First-principles data

* C8H6Se2 (P21/c, No. 14): r²SCAN+D4 electron effective mass 2.33 m_e
* CsNa2SbSe4 (I-42m, No. 121), +1.6% uniaxial strain along [100], other dimensions held: PBEsol+D3(BJ) electron effective mass 0.37 m_e
* Ga5AlN4P2 (R3): DFT-r2SCAN electron effective mass 0.17 m_e
* C30H20 (P-1), at 1 GPa: HISS (remark: doubtful) electron effective mass 2.72 m_e
* LaAlSiO (P63mc, No. 186), at 7.5 GPa: DFT-r2SCAN electron effective mass 0.30 m_e
* CH4As2O (P-421m, No. 113), at 3 GPa: optB88-vdW (remark: doubtful) electron effective mass 0.70 m_e
* Sr2AuAsO6 (C2/m), +1.5% biaxial strain in the (010) plane, other dimensions held: DFT-PBEsol electron effective mass 3.70 m_e
* ordered Mg0.5Hg0.5GeP2 (I-4, No. 82), +2.4% uniaxial strain along [001]: DFT-PBEsol electron effective mass 0.09 m_e
* C8H12O4 (P-1, No. 2), at 4 GPa: r²SCAN+D3(BJ) (remark: doubtful) electron effective mass 3.30 m_e
* C6H20Cl2N2O10 (C2/c), at 1.5 GPa: rVV10 electron effective mass 1.25 m_e
* LiCdI3 (C2/m, No. 12): vdW-DF3-opt1 electron effective mass 0.34 m_e
* Al7As4Sb3 (R3), +1.6% uniaxial strain along [0001]: LAK electron effective mass 0.35 m_e
* InGa5Al2As8 (C2), at 3 GPa: DFT-PBEsol electron effective mass 0.07 m_e
* Rb2NaCoH6 (P-3m1, No. 164): HSEsol electron effective mass 0.52 m_e
* NaCdI3 (R-3, No. 148), +2% biaxial strain in the (0001) plane: GLLB-SC electron effective mass 0.36 m_e
* WO3 (Pm-3m, No. 221): DFT-HSE06 (remark: doubtful) electron effective mass 0.26 m_e [lab value: WO3 (P21/c): electron mass = 0.9 m_e (298 K, approximate value)]